DFT results

r2SCAN meta-GGA predicts that PtNiCu2 (Pmm2, No. 25) has an average DOS within approximately ±0.4 eV of the Fermi level of 0.785 states/eV per atom, a spin polarization P close to the Fermi level of -47.80 % and a largest on-site spin moment of 0.676 μB.
DFT (PBEsol) gives Ta5NbS6 (P-31m) an average DOS within approximately ±0.4 eV of the Fermi level of 0.564 states/eV per atom, a highest phonon frequency at q = 0 for the cell used in the calculation of 394.2 1/cm and an energy of mixing ΔE_mix (reference states: NbS and TaS, both in space group P63/mmc) of -2.224 meV atom⁻¹.
r2SCAN meta-GGA predicts that PtAu3 (C2/m, No. 12) has an average DOS within approximately ±0.4 eV of the Fermi level of 0.369 states/eV per atom.
LAK predicts that Fe3GaPb2 (P6/mmm, No. 191) has an average DOS within approximately ±0.4 eV of the Fermi level of 0.457 states/eV per atom and a largest on-site spin moment of 2.768 μB.
DFT (PBEsol) predicts that AlB5P5As (Pm, No. 6) has an average DOS within approximately ±0.4 eV of the Fermi level of 0.094 states/eV per atom, a Hill-averaged shear modulus GH of 96.55 GPa, an aggregate Young's modulus Y (VRH) of 234.7 GPa, a ν_VRH of 0.215, a Vickers hardness (empirical model) of 14.58 GPa and a vL (polycrystal) of 9.024 km/s.
r2SCAN meta-GGA gives Ti2MoRuN2 (Imm2, No. 44) an average DOS within approximately ±0.4 eV of the Fermi level of 0.585 states/eV per atom.
DFT (PBEsol) gives Re4S4Te3Se (R3m) (-0.5% biaxial strain in the (0001) plane) an average DOS within approximately ±0.4 eV of the Fermi level of 0.192 states/eV per atom, an elastic strain energy of 0.584 meV atom⁻¹ and an average in-plane normal stress (+ tensile, − compressive) of -0.929 GPa.
vdW-DF3-opt2 predicts that AlGa (Cm, No. 8) has an average DOS within approximately ±0.4 eV of the Fermi level of 0.275 states/eV per atom.